* FePd3Pt [Cm]: MACE-MPA-0 (machine-learned potential) volume 14.9 Å³/atom
* KReF6 [Fm-3m]: r²SCAN volume 23.1 Å³/atom
* Zr4CN3 [P-3m1]: r²SCAN volume 12.3 Å³/atom
* BaSrSO [I-4m2]: MACE-MPA-0+D3(BJ) (machine-learned potential) volume 24.7 Å³/atom